{"formula": "Ni8Al(001) slab", "sg": "I4/mmm", "case": "thickness t = 5.2 Å", "xc": "r²SCAN", "remark": "doubtful: it includes the strain energy of another functional's geometry", "surface energy σ [J/m2]": 2.5}
{"formula": "SrZn2In", "sg": "R3m", "xc": "GGA-PBEsol", "near-Fermi-level density of states (DOS, window half-width ≈ 0.2 eV) [states/eV per atom]": 0.440, "average Fermi velocity [10⁵ m/s]": 6.383, "arithmetic mean of the Voigt and Reuss shear moduli [GPa]": 26.19, "isotropic Young's modulus in the Voigt–Reuss–Hill (VRH) scheme [GPa]": 65.73, "second-order elastic constant C11 [GPa]": 93.14, "second-order elastic constant C12 [GPa]": 28.33}
{"formula": "Cs3ReO4", "sg": "Imm2", "case": "point defect Tc_{Re}, site fraction 1/4", "xc": "HSE", "cell length a [Å]": 6.641, "unit-cell parameter b [Å]": 9.476, "cell length c [Å]": 6.478, "avg. dopant–NN distance (4 neighbors) [Å]": 1.799, "atomic volume change ΔΩ/Ω0 [%]": -0.071}
{"formula": "gamma-TeO2", "sg": "P212121", "case": "Pd substituting for Te, 25% Pd", "xc": "r²SCAN", "avg. dopant–NN distance (4 neighbors) [Å]": 2.006, "atomic volume change ΔΩ/Ω0 [%]": -13.05}
{"formula": "Fe2Al", "sg": "I41/amd", "case": "(110) surface, 3.8 Å film", "xc": "HSE", "theoretical bandgap energy [eV]": 0.0}
{"formula": "La3ScZn4", "sg": "P4/mmm", "xc": "GGA-PBEsol", "second-order elastic constant C33 [GPa]": 77.18, "second-order elastic constant C44 [GPa]": 34.85, "Hill-averaged Poisson ratio": 0.324, "longitudinal wave velocity of the polycrystalline aggregate [km s⁻¹]": 3.670, "speed of sound (shear waves, polycrystal) [km s⁻¹]": 1.874, "Debye temperature (elastic) [K]": 219.6}
{"formula": "YSc2Pd3", "sg": "P4/mmm", "case": "(101) surface, 9.4 Å film", "xc": "vdW-DF3-opt2", "near-Fermi-level density of states (DOS, window half-width ≈ 0.2 eV) [states/eV per atom]": 0.701}
{"formula": "ZnAl", "sg": "P4/nmm", "case": "neutral Zn vacancy, 32-atom cell", "xc": "r2SCAN+rVV10", "remark": "doubtful", "near-Fermi-level density of states (DOS, window half-width ≈ 0.4 eV) [states/eV per atom]": 0.334}
{"formula": "YScSb2(11-20) slab", "sg": "P-3m1", "case": "thickness t = 12.6 Å", "xc": "r2SCAN+SOC", "work function φ [eV]": 4.2}
{"formula": "Zr4PtCu", "sg": "P4/mmm", "case": "point defect Au_{Pt}, site fraction 1/4", "xc": "SG4", "substitution energy E_sub [eV]": 0.9}
{"formula": "Ge2Si3", "sg": "Imma", "case": "neutral point defect Si_{i}, 50-atom simulation cell, Ge-rich chemical potentials", "xc": "GGA-PBEsol", "remark": "doubtful", "defect formation enthalpy ΔHf [eV]": 3.3}
{"formula": "W2Ru3Pt", "sg": "P1", "xc": "vdW-DF2", "near-Fermi-level density of states (DOS, window half-width ≈ 0.4 eV) [states/eV per atom]": 0.973}
{"formula": "Pd3Bi", "sg": "Pmma", "case": "point defect P_{Bi} (site 2 of 2), site fraction 1/8", "xc": "r2SCAN+D3(BJ)", "substitution energy E_sub [eV]": 0.5}
{"formula": "Pb4SnSeTe4(11-20) slab", "sg": "R-3m", "case": "thickness t = 4.5 Å", "xc": "HSE", "theoretical bandgap energy [eV]": 1.7}
{"formula": "spinel manganese gallium oxide", "xc": "BLYP", "remark": "not the ground state; doubtful: it includes the strain energy of another functional's geometry", "ΔEf [eV per atom]": -1.8}
{"formula": "Ti3GaO6", "sg": "R3", "xc": "PBEsol+DMFT", "largest lasting magnetic moment of any d shell in the paramagnetic regime [Bohr magnetons]": 0.580, "maximum equal-time d-shell moment [Bohr magnetons]": 1.423, "mass enhancement m*/m": 1.795}
{"formula": "La8P4S3", "sg": "C2/m", "xc": "BEEF-vdW", "near-Fermi-level density of states (DOS, window half-width ≈ 0.4 eV) [states/eV per atom]": 0.629}
{"formula": "Mn3Fe3Ge2", "sg": "P-6m2", "case": "neutral Mn-on-Fe antisite, 24-atom cell", "xc": "r²SCAN", "near-Fermi-level density of states (DOS, window half-width ≈ 0.4 eV) [states/eV per atom]": 0.711, "spin polarisation near the Fermi level [%]": -32.44, "total spin moment ms of the cell [Bohr magnetons]": 53.97, "largest local magnetic moment (spin contribution) [Bohr magnetons]": 3.506}
{"formula": "Sn3CSi12", "sg": "Fmm2", "xc": "r²SCAN", "remark": "doubtful: the cell and its end members may not have kept one structure", "ΔH_mix relative to CSi3 (P-4m2) and SnSi3 (P-4m2) [meV atom⁻¹]": 37.61}
{"formula": "Sc2PdAg", "sg": "P4/mmm", "xc": "PET-MAD-S 1.6 (machine-learned potential)", "second-order elastic constant C44 [GPa]": 41.73, "Hill-averaged Poisson ratio": 0.318, "longitudinal wave velocity of the polycrystalline aggregate [km s⁻¹]": 4.537, "speed of sound (shear waves, polycrystal) [km s⁻¹]": 2.345, "Debye temperature (elastic) [K]": 293.3}
{"formula": "NiTeO", "sg": "P4/nmm", "case": "point defect Al_{Ni}, site fraction 1/8", "xc": "HSE", "largest local magnetic moment (spin contribution) [Bohr magnetons]": 1.575}
{"formula": "GeSi5(010) slab", "sg": "Pmn2_1", "case": "11.6-Å-thick slab passivated with hydrogen", "xc": "HSEsol", "ionisation energy [eV]": 5.0}
{"formula": "K5AuCl4", "sg": "C2/m", "case": "(100) surface, 12.9 Å film", "xc": "HSE", "ionisation energy [eV]": 3.9}
{"formula": "Nb3Ir", "sg": "Pm-3n", "case": "point defect W_{Ir}, site fraction 1/8", "xc": "MACE-MPA-0 (machine-learned potential)", "substitution energy E_sub [eV]": 1.8}
{"formula": "Nb4ZnSnC2", "sg": "P-6m2", "case": "neutral C vacancy, 32-atom cell", "xc": "GGA-PBEsol", "near-Fermi-level density of states (DOS, window half-width ≈ 0.4 eV) [states/eV per atom]": 0.573}
{"formula": "Li9BiSb2(001) slab", "sg": "Immm", "case": "thickness t = 20.8 Å", "xc": "WC", "ionisation energy [eV]": 3.7}
{"formula": "ScNiAlO4", "sg": "Imma", "xc": "DD-r2SCANH", "remark": "not the ground state", "theoretical widest gap in the density of states around EF [eV]": 5.505, "theoretical electronic gap between occupied and empty levels [eV]": 5.505, "largest local magnetic moment (spin contribution) [Bohr magnetons]": 1.754}
{"formula": "MgLaNi2Ga2", "sg": "P-3m1", "xc": "r²SCAN", "cell length a [Å]": 4.201, "cell length c [Å]": 7.067}
{"formula": "CsK2ScP2O8", "sg": "P-3m1", "case": "point defect Ca_{K}, site fraction 1/4", "xc": "r²SCAN", "remark": "doubtful", "total spin moment ms of the cell [Bohr magnetons]": 1}
{"formula": "Mg2GeO4", "sg": "Pbam", "case": "(010) surface, 9.0 Å film", "xc": "LDA", "theoretical bandgap energy [eV]": 3.2, "experiment": "Mg2GeO4 (spinel, Fd-3m): optical gap = 5.1 eV (film, spectroscopic ellipsometry)"}
{"formula": "Ba2CuO3", "sg": "Immm", "case": "point defect P_{O} (next to 1 Cu), site fraction 1/15", "xc": "LDA", "near-Fermi-level density of states (DOS, window half-width ≈ 0.4 eV) [states/eV per atom]": 0.243}
{"formula": "MgCu2SiS2Se2", "sg": "C2", "xc": "HISS", "theoretical widest gap in the density of states around EF [eV]": 3.046, "theoretical electronic gap between occupied and empty levels [eV]": 3.046}